SnGeSi$_{6}$ [Pm], +2.25% [100]/[001] shear strain
functional: DFT-LDA
remark: without LO-TO splitting
top optical phonon: 500 cm⁻¹

In2Al [I4/mcm]
functional: HSE06 hybrid DFT
remark: without LO-TO splitting
top optical phonon: 310 cm⁻¹

RhPSe [P213]
functional: HSE06 hybrid DFT
remark: without LO-TO splitting
top optical phonon: 413 cm⁻¹

GeSiCSn [Cc], at 5 GPa
functional: r2SCAN meta-GGA
remark: without LO-TO splitting
top optical phonon: 777 cm⁻¹

NaTl$_{2}$NbSe$_{4}$ [I$\bar{4}$2m]
functional: DFT (PBEsol)
remark: without LO-TO splitting
top optical phonon: 308 cm⁻¹

TaRhCo [P6$_{3}$/mmc], biaxial ε$_{∥}$ = +1.5%, (0001) plane
functional: HSE06 hybrid DFT
remark: without LO-TO splitting
top optical phonon: 261 cm⁻¹

Na2Sc2S3Te [C2]
functional: r2SCAN meta-GGA
remark: doubtful: it relaxed to a cell whose proportions differ from the given one's by over 8%; without LO-TO splitting
top optical phonon: 354 cm⁻¹

Cu$_{2}$MgSiO$_{4}$ [C2/m]
functional: r2SCAN meta-GGA
remark: without LO-TO splitting
top optical phonon: 790 cm⁻¹

Ba2SrCaSb2 [P-4m2]
functional: HISS
remark: without LO-TO splitting
top optical phonon: 176 cm⁻¹

Ca2InIO6 [R3]
functional: HSE06 hybrid DFT
remark: without LO-TO splitting
top optical phonon: 707 cm⁻¹

Cd$_{2}$Hg$_{2}$Zn$_{3}$Te$_{7}$ [R3m]
functional: PET-OMat-S (machine-learned potential)
remark: without LO-TO splitting
top optical phonon: 175 cm⁻¹

LaYNiCu [Amm2]
functional: DFT (PBEsol)
remark: without LO-TO splitting
top optical phonon: 164 cm⁻¹

TaHf$_{2}$W$_{3}$ [P4/mmm], fixed TaNb$_{2}$W$_{3}$ cell
functional: r2SCAN meta-GGA
remark: without LO-TO splitting
top optical phonon: 190 cm⁻¹

LaHBr$_{2}$ [R3m], fixed LaHCl$_{2}$ cell
functional: PET-MAD-S 1.6+D3(BJ) (machine-learned potential)
remark: without LO-TO splitting
top optical phonon: 1015 cm⁻¹

InAlS2 [Cc]
functional: PET-OMAD-S (machine-learned potential)
remark: without LO-TO splitting
top optical phonon: 466 cm⁻¹

W$_{3}$S$_{5}$Te [Cm]
functional: rVV10
remark: without LO-TO splitting
top optical phonon: 398 cm⁻¹